Calculated properties

LiTiPd6 (#225)
functional: r2SCAN
volume per atom: 14.6 Å³ per atom

Sc4AsTe3 (#164), spin-orbit: if heavy
functional: the Boltzmann equation for a metal (r2SCAN, scaled by Ziman's formula, with PBEsol's spin-orbit correction)
electrical resistivity due to phonon scattering at 77 K in the Ziman approximation, using r2SCAN with any correction for spin-orbit interaction: 6.44 μΩ cm

defect chalcopyrite CdAl2Te4
functional: HSE06+D3
calculated band gap: 2.46 eV

half-Heusler TiPtSn (F-43m), temperature: 300
functional: Boltzmann equation in the hybrid HSE06
direction-averaged lattice thermal conductivity κ_lat at room temperature from the HSE06 phonon BTE: 19.94 W/m-K
min. principal κL (300 K, BTE, HSE06): 19.94 W/m-K
κL,max/κL,min at room temperature (HSE06, BTE): 1.00
mean ratio of phonon linewidth to phonon frequency at room temperature from the Boltzmann equation with HSE06 force constants: 0.50 %
wave-like tunneling fraction of κL at room temperature from the Boltzmann transport equation with HSE06: 0.00 %

CdBeSe2 (#33)
functional: HSE06
calculated smallest direct band-gap energy Eg,dir: 2.87 eV

delafossite LuAgO2 (#166)
functional: the Bethe-Salpeter equation for an X-ray absorption spectrum (on r2SCAN's bands)
BSE absorption cross-section at the first O K-edge peak: 1.24 Mb

Pd2PtCu (#65)
functional: r2SCAN
net spin moment: 0.00 Bohr magnetons per atom

cubic SrSnO3 (Pm-3m)
functional: r2SCAN, of the electrons alone, at long wavelengths
double refraction: 0.000
real part of the refractive index: 1.966

Cu2HgSiTe3S (#8)
functional: HSE06
calculated smallest direct band-gap energy Eg,dir: 0.91 eV
calculated band-gap energy (incl. SOC): 0.68 eV

SnGeSe2 (#26)
functional: HSE06
calculated smallest direct band-gap energy Eg,dir: 1.48 eV

ZnCrP2O7 (#14), temperature: 300, grain: 50
functional: Boltzmann equation in r2SCAN+U
remark: without scattering by spins
directionally averaged κL at room temperature (BTE, r2SCAN+U): 2.29 W/m-K
lattice thermal conductivity along the least conductive direction at room temperature (BTE, r2SCAN+U): 1.32 W/m-K
ratio of maximum to minimum directional lattice thermal conductivity at room temperature from the Boltzmann transport equation with r2SCAN+U: 2.31
average lattice thermal conductivity at room temperature for a grain size of 50 nm (r2SCAN+U): 1.8 W/m-K

Sr2In2O5 (#57)
functional: r2SCAN
crystal density: 5.76 g/cc
energy relative to competing phases: 102 meV/atom
atomisation energy per atom: 4.81 eV per atom

Ca4LaTe5 (#87)
functional: r2SCAN+rVV10
volume per atom: 32.2 Å³ per atom

CoNi6Al (#225)
functional: r2SCAN
crystal density: 8.41 g/cc
energy relative to competing phases: 19 meV/atom
atomisation energy per atom: 4.73 eV per atom
total DOS at the Fermi energy: 0.83 per eV per atom

ZrNbC2 (#166), pair: Nb Zr
functional: a learned potential, in random cells that it relaxed and DFT didn't
E_ord (MLIP energies, cells relaxed with the MLIP and not DFT): 14 meV/atom

CaNdB12 (#225)
functional: r2SCAN, from the optical spectrum
Drude plasma energy ħω_p: 4.17 eV

stannite Ag2CdGeSe4 (#121)
functional: r2SCAN+rVV10
bulk modulus B: 55 GPa

lithium calcium germanate (Li2CaGeO4) (#121)
functional: HSE06
E_form: -2.32 eV per atom

CoFe3(PO4)4 (Pm)
functional: r2SCAN+U
E_form: -2.12 eV per atom

Zn2In2O5 (#160)
functional: HSE06
calculated band gap: 2.47 eV
experimental value: Zn2In2O5 (phase not stated): band gap = 2.9 eV (3.6e+20 carriers per cm³)

Gd2Ni2Pb (#65)
functional: Meep, on r2SCAN
wire-grid polarizer extinction ratio at 248 nm: 23.3 dB
wire-grid polarizer transmittance at 248 nm: 47 %

HfZr4C4 (#12)
functional: r2SCAN
volume per atom: 14.4 Å³ per atom

Sr2NiTaO6 (#87)
functional: r2SCAN
E_form: -2.75 eV per atom

SrLa3Te4 (#166), (01-18) surface
functional: r2SCAN+rVV10
workfunction: 2.82 eV